Computed values

alpha-Al2O3 [R-3c], Cl on O's site next to a vacancy of Al, charge +1, spin 1/2, about C1 symmetry, nucleus: O with 4 Al at 1.87 to 2.00 Å, 2.33 Å from the atom with the most spin / PBEsol on HSE06 geometries (remark: the ground state is unsure) / ¹⁷O isotropic hyperfine coupling constant -9.76 MHz / ¹⁷O dipolar hyperfine coupling T (A∥ = a_iso + 2T) -11.4 MHz / quadrupolar coupling constant χ of oxygen-17 2.14 MHz / integrated spin magnetization in the atom's Voronoi volume 0.068 electrons
o-HfO2 [Pca21, orthorhombic], O vacancy (V_O), charge -1, spin 1/2, on the O site with 4 Hf at a mean 2.18 Å, about C1 symmetry, nucleus: O with 3 Hf at 2.02 to 2.17 Å, 5.5 Å from the atom with the most spin / DFT-HSE06 (remark: the electron may be partly the host's own) / ¹⁷O isotropic hyperfine coupling constant -7.29 MHz / ¹⁷O dipolar hyperfine coupling T (A∥ = a_iso + 2T) -0.84 MHz / quadrupolar coupling constant χ of oxygen-17 1.72 MHz / ηQ 0.60 / integrated spin magnetization in the atom's Voronoi volume 0.007 electrons / site-projected net spin of s character (PAW sphere) 0.001 electrons
quartz (SiO2) [P3221, trigonal], H–As complex (H_i–As_Si), charge +1, spin 1/2, about C1 symmetry, nucleus: O with 1 Si at 1.65 Å and 1 As at 1.72 Å, 1.72 Å from the atom with the most spin / DD-PBE0 on HSE06 geometries (remark: this charge is never the stable one) / ¹⁷O isotropic hyperfine coupling constant -46.0 MHz / ¹⁷O dipolar hyperfine coupling T (A∥ = a_iso + 2T) -7.87 MHz / quadrupolar coupling constant χ of oxygen-17 -8.57 MHz / integrated spin magnetization in the atom's Voronoi volume 0.039 electrons